Calculated properties

Task: estimate the DFT-LDA result for the (100) surface of V3Mo8 (C2/m) (4.7 Å film).
Answer: mean density of states in a window of roughly ±0.2 eV centred on E_F 1.077 states/eV per atom

Q: What does DFT (PBEsol) give for a (110)-oriented MgScZr₂ surface (Pmm2, no. 25) (5.1 Å thick)?
A: The mean density of states in a window of roughly ±0.2 eV centred on E_F is 1.252 states/eV per atom.

Task: estimate the mBEEF result for a 2D form of WTe₂ (Pmn2₁, no. 31) (2-layer).
Answer: mean density of states in a window of roughly ±0.2 eV centred on E_F 0.144 states/eV per atom

Q: What does vdW-DF-cx give for a (110)-oriented Ti₂Rh surface (I4/mmm, no. 139) (6.4 Å thick)?
A: The mean density of states in a window of roughly ±0.2 eV centred on E_F is 1.462 states/eV per atom.

Task: estimate the r2SCAN meta-GGA result for a (110)-oriented VWGe₄ surface (P4/mmm, no. 123) (9.3 Å thick).
Answer: mean density of states in a window of roughly ±0.2 eV centred on E_F 0.565 states/eV per atom, spin polarisation in the vicinity of the Fermi level 6.58 % and max. atomic spin moment m_s 2.374 μB

Q: What does HISS give for a (010)-oriented WSi₂C₃ surface (Imm2, no. 44) (19.1 Å thick)?
A: The mean density of states in a window of roughly ±0.2 eV centred on E_F is 0.181 states/eV per atom.

Task: estimate the r2SCAN meta-GGA result for MAX-phase Zr₂GaC.
Answer: mean density of states in a window of roughly ±0.2 eV centred on E_F 0.313 states/eV per atom

Task: estimate the r²SCAN+SOC result for the (110) surface of VWGeSi3 (P4mm) (4.5 Å film).
Answer: mean density of states in a window of roughly ±0.2 eV centred on E_F 0.620 states/eV per atom

Task: estimate the HSE06 hybrid DFT result for a (100)-oriented TaRuRhGe surface (I4̄m2, no. 119) (4.0 Å thick).
Answer: mean density of states in a window of roughly ±0.2 eV centred on E_F 0.443 states/eV per atom

Task: estimate the DFT (PBEsol) result for a (101̄1)-oriented Zr₅C₄ surface (R3̄m, no. 166) (11.5 Å thick).
Answer: mean density of states in a window of roughly ±0.2 eV centred on E_F 0.613 states/eV per atom

Q: What does HSE06 hybrid DFT give for a (101)-oriented V₃Cr₂Ru surface (P4/mmm, no. 123) (5.5 Å thick)?
A: The mean density of states in a window of roughly ±0.2 eV centred on E_F is 0.588 states/eV per atom.

Q: What does rev-vdW-DF2 give for a (110)-oriented TaRu₃Ge₂ surface (P4/mmm, no. 123) (8.5 Å thick)?
A: The mean density of states in a window of roughly ±0.2 eV centred on E_F is 0.403 states/eV per atom.

Q: What does DFT (PBEsol) give for a (010)-oriented Cu₅Sb surface (C2/m, no. 12) (3.7 Å thick) (remark: doubtful)?
A: The mean density of states in a window of roughly ±0.2 eV centred on E_F is 0.355 states/eV per atom.

Task: estimate the DFT (PBEsol) result for a (100)-oriented Sc₅Fe surface (C2/m, no. 12) (20.4 Å thick).
Answer: mean density of states in a window of roughly ±0.2 eV centred on E_F 1.305 states/eV per atom

Q: What does DFT (PBEsol) give for the (10-11) surface of Ti2In2N (R-3m) (10.8 Å film)?
A: The mean density of states in a window of roughly ±0.2 eV centred on E_F is 0.707 states/eV per atom.

Task: estimate the DFT (PBEsol) result for a (001)-oriented YAuSi surface (Pnma, no. 62) (15.4 Å thick).
Answer: mean density of states in a window of roughly ±0.2 eV centred on E_F 0.579 states/eV per atom

Task: estimate the DFT (PBEsol) result for Mg₃ZnAl (C2/m, no. 12).
Answer: mean density of states in a window of roughly ±0.2 eV centred on E_F 0.328 states/eV per atom

Task: estimate the MS-PBEl result for a (100)-oriented orthorhombic NiSe₂ surface (7.3 Å thick).
Answer: mean density of states in a window of roughly ±0.2 eV centred on E_F 0.830 states/eV per atom

Task: estimate the HSE06 hybrid DFT result for a (110)-oriented Ti₄MnRh₃ surface (P4/mmm, no. 123) (4.2 Å thick).
Answer: mean density of states in a window of roughly ±0.2 eV centred on E_F 0.552 states/eV per atom

Task: estimate the HSE06 hybrid DFT result for a slab model of the (101) surface of Rh₅Al (~11 Å thick ({331} of the parent cubic lattice), outermost Rh replaced by Ir).
Answer: mean density of states in a window of roughly ±0.2 eV centred on E_F 0.649 states/eV per atom

Task: estimate the r²SCAN+SOC result for a (112̄0)-oriented Sc₄Ir₃Ag surface (R3̄m, no. 166) (11.4 Å thick).
Answer: mean density of states in a window of roughly ±0.2 eV centred on E_F 0.536 states/eV per atom

Task: estimate the HISS result for the (100) surface of PdZn8 (I4/mmm) (8.1 Å film) (remark: doubtful).
Answer: mean density of states in a window of roughly ±0.2 eV centred on E_F 0.304 states/eV per atom

Q: What does r²SCAN+SOC give for a (0001)-oriented Mg₄Pt₃ surface (R3̄m, no. 166) (7.1 Å thick) (remark: doubtful)?
A: The mean density of states in a window of roughly ±0.2 eV centred on E_F is 0.399 states/eV per atom.

Q: What does N12 give for Ta₃Mo₄ (R3̄m, no. 166)?
A: The mean density of states in a window of roughly ±0.2 eV centred on E_F is 0.489 states/eV per atom.

Task: estimate the r²SCAN+rVV10 result for OsAl (Pm3̄m, no. 221).
Answer: mean density of states in a window of roughly ±0.2 eV centred on E_F 0.615 states/eV per atom and Fermi velocity averaged over the Fermi surface 7.289 10⁵ m/s

Task: estimate the DFT (PBEsol) result for a slab model of the (001) surface of Nb₃WMo₂ (~14 Å thick ({110} of the parent cubic lattice), outermost Mo replaced by Ta).
Answer: mean density of states in a window of roughly ±0.2 eV centred on E_F 0.801 states/eV per atom

Task: estimate the MS0 result for the (110) surface of Nb2Ru3Al (P4/mmm) (8.8 Å film) (remark: doubtful).
Answer: mean density of states in a window of roughly ±0.2 eV centred on E_F 0.494 states/eV per atom

Q: What does rVV10+SOC give for GdTe₃ (Cmcm, no. 63)?
A: The mean density of states in a window of roughly ±0.2 eV centred on E_F is 0.369 states/eV per atom, the max. atomic spin moment m_s is 6.708 μB and the largest absolute orbital contribution to an atom's magnetic moment is 0.085 μB.

Task: estimate the DFT-LDA result for a (100)-oriented BaPt₂Zn₄ surface (P4₂/mnm, no. 136) (11.8 Å thick).
Answer: mean density of states in a window of roughly ±0.2 eV centred on E_F 0.342 states/eV per atom

Task: estimate the TASK result for VGeSb (P4/nmm).
Answer: mean density of states in a window of roughly ±0.2 eV centred on E_F 0.245 states/eV per atom

Task: estimate the r²SCAN+SOC result for a (010)-oriented La₂PdIn₂ surface (C2/m, no. 12) (4.0 Å thick).
Answer: mean density of states in a window of roughly ±0.2 eV centred on E_F 0.977 states/eV per atom

Q: What does DFT-LDA give for a (110)-oriented Rh₃Pt surface (P4/mmm, no. 123) (7.6 Å thick)?
A: The mean density of states in a window of roughly ±0.2 eV centred on E_F is 1.723 states/eV per atom.